{"compound": "BaSr2Ti3O9 (barium strontium titanium oxide)", "space_group": "P4/mmm", "system": "+2% biaxial strain in the (100) plane", "method": "LDA+U", "atomic volume [Å^3/atom]": 12}
{"compound": "Al8C2S7O", "space_group": "Cm", "system": "-0.75% biaxial strain in the (010) plane", "method": "DFT (PBEsol)", "electron effective mass m* [mₑ]": 0.32}
{"compound": "MoFeIr2 intermetallic", "space_group": "Pmmm", "method": "DFT (PBEsol)", "remark": "not the ground state", "polycrystalline Poisson's ratio ν (Hill average)": 0.269, "vL (polycrystal) [km s⁻¹]": 5.665, "transverse acoustic velocity vT in polycrystalline form [km s⁻¹]": 3.183, "elastic Debye temperature θD [K]": 441.1}
{"compound": "Ti3VMo4Pd4 intermetallic", "space_group": "Amm2", "method": "HSE06 hybrid DFT", "remark": "doubtful: it includes the strain energy of another functional's geometry", "total energy with respect to the I4mm-ordered phase [meV atom⁻¹]": -0.682}
{"compound": "CaLa2Zn6 intermetallic", "space_group": "P6/mmm", "method": "PET-OMat-S (machine-learned potential)", "shear modulus (VRH average) [GPa]": 17.88, "aggregate Young's modulus Y (VRH) [GPa]": 47.39, "single-crystal elastic constant C11 [GPa]": 89.89, "single-crystal elastic constant C12 [GPa]": 44.69, "single-crystal elastic constant C13 [GPa]": 32.53, "single-crystal elastic constant C33 [GPa]": 43.98}
{"compound": "CaBa3Te2Se2", "space_group": "Ima2", "method": "PET-MAD-S 1.6 (machine-learned potential)", "transverse acoustic velocity vT in polycrystalline form [km s⁻¹]": 2.130, "elastic Debye temperature θD [K]": 211.1}
{"compound": "Ga2AlIn2P4As", "space_group": "Cm", "method": "DFT (PBEsol)", "atomic volume [Å^3/atom]": 23}
{"compound": "NaLiZnO2 (sodium lithium zinc oxide)", "space_group": "P3m1", "system": "-2.4% uniaxial strain along [0001]", "method": "HSE06 hybrid DFT", "theoretical smallest valence-to-conduction band gap at the same k-point [eV]": 3.425, "hole eff. mass (directional harmonic avg.) [mₑ]": 1.138, "ΔE vs. the undeformed cell [meV atom⁻¹]": 2.399, "uniaxial normal stress (compression negative) [GPa]": -2.701}
{"compound": "tetragonal calcium tungstate", "system": "+6.75% shear strain between [110] and [001]", "method": "PET-OMat-S+D3(BJ) (machine-learned potential)", "ΔE vs. the undeformed cell [meV atom⁻¹]": 4.180, "τ_shear [GPa]": 1.426}
{"compound": "CoPd2Ni2 intermetallic", "space_group": "I4mm", "method": "HSE12", "theoretical band gap [eV]": 0.0}
{"compound": "Zr4RuAu intermetallic", "space_group": "P4/mmm", "method": "r2SCAN meta-GGA", "density [g/cm^3]": 9.126, "mean nearest-neighbour distance [Å]": 2.910, "lattice parameter along the a axis [Å]": 3.274, "lattice constant c [Å]": 11.25, "average distance from the Au site to its 8 nearest neighbors [Å]": 2.990}
{"compound": "Ga7InSe7S", "space_group": "P3m1", "system": "+3% biaxial strain in the (0001) plane, other dimensions held", "method": "rev-vdW-DF2", "ΔE vs. the undeformed cell [meV atom⁻¹]": 13.68, "average in-plane normal stress (+ tensile, − compressive) [GPa]": 2.850}
{"compound": "AlSCl", "space_group": "R3m", "system": "+1.6% uniaxial strain along [11-20], other dimensions held", "method": "rev-vdW-DF2", "median photon energy of the optical transitions [eV]": 7.551, "ΔE vs. the undeformed cell [meV atom⁻¹]": 1.485, "uniaxial normal stress (compression negative) [GPa]": 1.388}
{"compound": "RbLiCuAs (rubidium lithium copper arsenide)", "space_group": "P21/m", "system": "+2% biaxial strain in the (001) plane", "method": "DFT (PBEsol)", "hole eff. mass (directional harmonic avg.) [mₑ]": 0.441, "ΔE vs. the undeformed cell [meV atom⁻¹]": 2.883, "average in-plane normal stress (+ tensile, − compressive) [GPa]": 0.921}
{"compound": "InGa3N4", "space_group": "R3m", "method": "r2SCAN meta-GGA", "atomic volume [Å^3/atom]": 12}
{"compound": "Ca2OS", "space_group": "I-42d", "method": "DFT (PBEsol)", "electron effective mass m* [mₑ]": 0.34}
{"compound": "In3Se3S", "space_group": "R-3m", "method": "HSE06 hybrid DFT", "atomic volume [Å^3/atom]": 27}
{"compound": "ZrCoPtAl intermetallic", "space_group": "F-43m", "system": "on the lattice of TiCoPtAl", "method": "r2SCAN meta-GGA", "mean nearest-neighbour distance [Å]": 2.627, "average distance from the Zr site to its 8 nearest neighbors [Å]": 2.627}
{"compound": "Ti5Al11 intermetallic", "space_group": "P4mm", "system": "+2.4% uniaxial strain along [110]", "method": "r2SCAN meta-GGA", "atomic volume [Å^3/atom]": 16}
{"compound": "GePbC", "space_group": "I41md", "method": "r2SCAN meta-GGA", "atomic volume [Å^3/atom]": 21}
{"compound": "W5Ir intermetallic", "space_group": "Cmmm", "method": "DFT (PBEsol)", "compression modulus [GPa]": 326}
{"compound": "Cd4Co intermetallic", "space_group": "Ibam", "method": "DFT (PBEsol)", "density [g/cm^3]": 8.865, "mean nearest-neighbour distance [Å]": 2.641, "lattice parameter along the a axis [Å]": 6.803, "cell parameter along the b axis [Å]": 12.18, "lattice constant c [Å]": 4.599, "average distance from the Cd site to its 2 nearest neighbors [Å]": 2.726}
{"compound": "Pb5S2SeTe2", "space_group": "I4mm", "system": "at 2 GPa", "method": "HSE06 hybrid DFT", "theoretical band gap [eV]": 0.6}
{"compound": "ScB2YN4", "space_group": "Pmm2", "method": "HSE06 hybrid DFT", "theoretical smallest valence-to-conduction band gap at the same k-point [eV]": 1.273}
{"compound": "Al2Ga2S5Se", "space_group": "C2", "method": "DFT (PBEsol)", "transverse acoustic velocity vT in polycrystalline form [km s⁻¹]": 3.205, "elastic Debye temperature θD [K]": 406.8}
{"compound": "LaN2 (lanthanum nitride)", "space_group": "Fm-3m", "method": "rMS-RPBEl", "theoretical band gap [eV]": 0.0}
{"compound": "AgLiWO4 (silver lithium tungsten oxide)", "space_group": "I-4", "method": "PET-OMat-S (machine-learned potential)", "remark": "without LO-TO splitting", "highest optical phonon frequency at Γ [cm⁻¹]": 864}
{"compound": "zirconium molybdate", "space_group": "P-3m1", "system": "-2% uniaxial strain along [11-20]", "method": "HSE06 hybrid DFT", "theoretical smallest valence-to-conduction band gap at the same k-point [eV]": 4.540}
{"compound": "K4Cd4As2BiSb", "space_group": "I4mm", "system": "-3.6% biaxial strain in the (110) plane, other dimensions held", "method": "PET-OMat-S (machine-learned potential)", "ΔE vs. the undeformed cell [meV atom⁻¹]": 14.61, "average in-plane normal stress (+ tensile, − compressive) [GPa]": -2.320}
{"compound": "Mo3NbCN3", "space_group": "P3m1", "method": "r2SCAN meta-GGA", "lattice parameter along the a axis [Å]": 2.895, "lattice constant c [Å]": 11.45, "density [g/cm^3]": 8.688, "mean nearest-neighbour distance [Å]": 2.164, "minimum first-shell distance around Nb [Å]": 2.238, "longest Nb–neighbour distance in the first coordination sphere [Å]": 2.243}
{"compound": "InGa2AlSb4 (indium gallium aluminum antimonide)", "space_group": "I-4", "method": "N12-SX", "electron effective mass m* [mₑ]": 0.05}
{"compound": "NiMoSb2 (nickel molybdenum antimonide)", "space_group": "P63/mmc", "method": "MACE-MPA-0 (machine-learned potential)", "single-crystal elastic constant C44 [GPa]": 103.2, "polycrystalline Poisson's ratio ν (Hill average)": 0.288, "vL (polycrystal) [km s⁻¹]": 5.041, "transverse acoustic velocity vT in polycrystalline form [km s⁻¹]": 2.748, "elastic Debye temperature θD [K]": 344.1}